Computed values

[GGA-PBEsol] Cu3SbSe4 (100) surface (I-42m, tetragonal), 14.1 Å thick layer (remark: doubtful: the cell's symmetry or starting geometry may have kept it from a lower structure): surface energy σ = 0.78 J/m2